With r2SCAN+DMFT at 600 K with a fixed double counting, paramagnetic, we obtain for full-Heusler Co2FeGe (double counting: fixed, kelvin: 600) a DMFT gap in the paramagnetic phase of 0.0 eV, a largest long-lived local moment of the paramagnet along a single axis from dynamical mean-field theory of 2.56 μB and a highest DMFT-calculated instantaneous local moment along the quantization axis of 2.76 μB.
Calculations on GeMn2V in Fm-3m, #225 (double counting: following, kelvin: 600) with r2SCAN+DMFT at 600 K, paramagnetic yield a DMFT gap in the paramagnetic phase of 0.0 eV, a largest long-lived local moment of the paramagnet along a single axis from dynamical mean-field theory of 0.63 μB and a highest DMFT-calculated instantaneous local moment along the quantization axis of 2.11 μB.
With r2SCAN+DMFT at 600 K with a fixed double counting, paramagnetic, we obtain for Heusler AlCo2Nb (double counting: fixed, kelvin: 600) a DMFT gap in the paramagnetic phase of 0.0 eV.
With r2SCAN+DMFT at 600 K with a fixed double counting, paramagnetic, we obtain for Fe3GaSi2 in P6/mmm (double counting: fixed, kelvin: 600) a DMFT gap in the paramagnetic phase of 0.0 eV.
Calculations on Ti2Co21B6 in Fm-3m (double counting: fixed, kelvin: 600) with r2SCAN+DMFT at 600 K with a fixed double counting, paramagnetic yield a DMFT gap in the paramagnetic phase of 0.0 eV.
Calculations on Cr7O24P6 in P-1, #2 (double counting: following, kelvin: 600) with r2SCAN+DMFT at 600 K, paramagnetic yield a DMFT gap in the paramagnetic phase of 2.1 eV, a largest long-lived local moment of the paramagnet along a single axis from dynamical mean-field theory of 3.92 μB and a highest DMFT-calculated instantaneous local moment along the quantization axis of 3.96 μB.
With r2SCAN+DMFT at 600 K with a fixed double counting, paramagnetic, we obtain for Co2AlSi in Fm-3m (double counting: fixed, kelvin: 600) a DMFT gap in the paramagnetic phase of 0.0 eV.
With r2SCAN+DMFT at 600 K with a fixed double counting, paramagnetic, we obtain for Fe3Pd in Fm-3m (double counting: fixed, kelvin: 600) a DMFT gap in the paramagnetic phase of 0.0 eV, a largest long-lived local moment of the paramagnet along a single axis from dynamical mean-field theory of 2.48 μB and a highest DMFT-calculated instantaneous local moment along the quantization axis of 2.73 μB.
Calculations on spinel LiO4Ti2 in Fd-3m, #227 (double counting: following, kelvin: 600) with r2SCAN+DMFT at 600 K, paramagnetic yield a DMFT gap in the paramagnetic phase of 0.0 eV and a m*/m_DFT from DMFT of 1.45.
With r2SCAN+DMFT at 600 K with a fixed double counting, paramagnetic, we obtain for Co4GeMn3 in I4/mmm, #139 (double counting: fixed, kelvin: 600) a DMFT gap in the paramagnetic phase of 0.0 eV, a largest long-lived local moment of the paramagnet along a single axis from dynamical mean-field theory of 3.31 μB and a highest DMFT-calculated instantaneous local moment along the quantization axis of 3.52 μB.
Calculations on Mn2FeSi in F-43m (double counting: fixed, kelvin: 600) with r2SCAN+DMFT at 600 K with a fixed double counting, paramagnetic yield a DMFT gap in the paramagnetic phase of 0.0 eV.
Measurements on Fe5Si3 (P63/mcm) find a band gap of 0 eV (metallic, no gap). Calculations on Fe5Si3 in P6_3/mcm, #193 (double counting: fixed, kelvin: 600) with r2SCAN+DMFT at 600 K with a fixed double counting, paramagnetic yield a DMFT gap in the paramagnetic phase of 0.0 eV.
Calculations on FeGa2Mn in P4/mmm, #123 (double counting: fixed, kelvin: 600) with r2SCAN+DMFT at 600 K with a fixed double counting, paramagnetic yield a DMFT gap in the paramagnetic phase of 0.0 eV, a largest long-lived local moment of the paramagnet along a single axis from dynamical mean-field theory of 2.78 μB and a highest DMFT-calculated instantaneous local moment along the quantization axis of 3.13 μB.
Calculations on Hf2MnRe3 in P6_3/mmc, #194 (double counting: fixed, kelvin: 600) with r2SCAN+DMFT at 600 K with a fixed double counting, paramagnetic yield a DMFT gap in the paramagnetic phase of 0.0 eV and a highest DMFT-calculated instantaneous local moment along the quantization axis of 2.28 μB.
Calculations on Co8Ga3GeMn4 in R-3m, #166 (double counting: fixed, kelvin: 600) with r2SCAN+DMFT at 600 K with a fixed double counting, paramagnetic yield a DMFT gap in the paramagnetic phase of 0.0 eV, a largest long-lived local moment of the paramagnet along a single axis from dynamical mean-field theory of 3.32 μB and a highest DMFT-calculated instantaneous local moment along the quantization axis of 3.52 μB.
With r2SCAN+DMFT at 600 K with a fixed double counting, paramagnetic, we obtain for NbMoO4 in Cmmm (double counting: fixed, kelvin: 600) a DMFT gap in the paramagnetic phase of 0.0 eV, a largest long-lived local moment of the paramagnet along a single axis from dynamical mean-field theory of 2.44 μB and a highest DMFT-calculated instantaneous local moment along the quantization axis of 2.69 μB.
Calculations on Co5Fe6Mn in Cmmm, #65 (double counting: fixed, kelvin: 600) with r2SCAN+DMFT at 600 K with a fixed double counting, paramagnetic yield a DMFT gap in the paramagnetic phase of 0.0 eV, a largest long-lived local moment of the paramagnet along a single axis from dynamical mean-field theory of 2.26 μB and a highest DMFT-calculated instantaneous local moment along the quantization axis of 2.70 μB.
With PBEsol+DMFT at 600 K, paramagnetic, we obtain for olivine FeMgO4Si (double counting: following, kelvin: 600) a DMFT gap in the paramagnetic phase of 3.9 eV, a largest long-lived local moment of the paramagnet along a single axis from dynamical mean-field theory of 3.88 μB and a highest DMFT-calculated instantaneous local moment along the quantization axis of 3.90 μB.
Calculations on FeGeHf in P-62m, #189 (double counting: fixed, kelvin: 600) with r2SCAN+DMFT at 600 K with a fixed double counting, paramagnetic yield a DMFT gap in the paramagnetic phase of 0.0 eV.
With r2SCAN+DMFT at 600 K with a fixed double counting, paramagnetic, we obtain for Co2PdPt3 in P4/mmm, #123 (double counting: fixed, kelvin: 600) a DMFT gap in the paramagnetic phase of 0.0 eV, a largest long-lived local moment of the paramagnet along a single axis from dynamical mean-field theory of 1.19 μB and a highest DMFT-calculated instantaneous local moment along the quantization axis of 1.75 μB.
Calculations on Co8Hf3Mn in R3m, #160 (double counting: fixed, kelvin: 600) with r2SCAN+DMFT at 600 K with a fixed double counting, paramagnetic yield a DMFT gap in the paramagnetic phase of 0.0 eV, a largest long-lived local moment of the paramagnet along a single axis from dynamical mean-field theory of 3.53 μB and a highest DMFT-calculated instantaneous local moment along the quantization axis of 3.69 μB.
Calculations on La2LiMoO6 in P2_1/c, #14 (double counting: following, kelvin: 600) with PBEsol+DMFT at 600 K, paramagnetic yield a DMFT gap in the paramagnetic phase of 0.0 eV, a largest long-lived local moment of the paramagnet along a single axis from dynamical mean-field theory of 0.84 μB and a highest DMFT-calculated instantaneous local moment along the quantization axis of 1.62 μB.
Calculations on Ba3O7Ru2 in I4/mmm, #139 (double counting: following, kelvin: 600) with r2SCAN+DMFT at 600 K, paramagnetic yield a DMFT gap in the paramagnetic phase of 0.0 eV.
With r2SCAN+DMFT at 600 K with a fixed double counting, paramagnetic, we obtain for Co3Ni in P6_3/mmc, #194 (double counting: fixed, kelvin: 600) a DMFT gap in the paramagnetic phase of 0.0 eV.